DFT results

1. tetragonal MgCd₂ZnSe₄ in I4̄, interstitial H atom (Hᵢ), at the allowed chemical potentials that minimize its formation energy: r2SCAN+rVV10 with HSE06 band edges formation energy with Fermi level in mid gap 1.63 eV
2. trigonal LiInMo₃O₈ in P3m1, vacant Li site (Va_Li), at the allowed chemical potentials that minimize its formation energy: r2SCAN with HSE06 band edges (remark: further charges may be stable) formation energy with Fermi level in mid gap 0.30 eV
3. BaDy2PdO5 in P4/mbm, Mg on Dy's site, in the growth that favours it most: r2SCAN with HSE06 band edges (remark: further charges may be stable) formation energy with Fermi level in mid gap 0.61 eV
4. 2H-molybdenum(IV) selenide, Nb replacing Mo (Nb_Mo), at the allowed chemical potentials that minimize its formation energy: r2SCAN+rVV10 with HSE06 band edges (remark: The perfect crystal gains by a distortion that a defect or a carrier set off in another calculation, so it is probably unstable at 0 K, and these numbers are for the undistorted form) formation energy with Fermi level in mid gap -0.22 eV
5. zinc(II) oxide, interstitial N atom (Nᵢ), at the allowed chemical potentials that minimize its formation energy: r2SCAN with HSE06 band edges (remark: further charges may be stable) formation energy with Fermi level in mid gap 4.64 eV
6. CuAsO4 in C2/m, Co on Cu's site, in equilibrium with the phases into which the crystal would decompose: r2SCAN+rVV10 with HSE06 band edges (remark: further charges may be stable) formation energy with Fermi level in mid gap 0.64 eV
7. delta-germanium(IV) sulfide in I4₁/acd, S interstitial (Sᵢ), at the allowed chemical potentials that minimize its formation energy: r2SCAN+rVV10 with HSE06 band edges (remark: further charges may be stable) formation energy with Fermi level in mid gap 1.22 eV
8. tetragonal MgHg₂CdTe₄ in I4̄2m, interstitial H atom (Hᵢ), at the allowed chemical potentials that minimize its formation energy: r2SCAN+rVV10 with HSE06 band edges (remark: further charges may be stable) formation energy with Fermi level in mid gap 1.51 eV
9. Mg4Sb2O9 in P-3c1, Si on Sb's site, in the growth that favours it most: r2SCAN with HSE06 band edges (remark: further charges may be stable) formation energy with Fermi level in mid gap 2.63 eV
10. BaSiO3 in R-3m, N on O's site, site 9e at 0.5 0 0, in the growth that favours it most: r2SCAN with HSE06 band edges formation energy with Fermi level in mid gap 1.27 eV
11. orthorhombic Rb₃AuGe₄ in Pmmn, N replacing Ge (N_Ge), Wyckoff position 4f (0.55, 0.25, 0.56), growth conditions most favorable for the defect: r2SCAN with HSE06 band edges formation energy with Fermi level in mid gap 2.24 eV
12. tetragonal AgHg₂AlS₄ in I4̄2m, interstitial H atom (Hᵢ), at the allowed chemical potentials that minimize its formation energy: r2SCAN with HSE06 band edges formation energy with Fermi level in mid gap 0.68 eV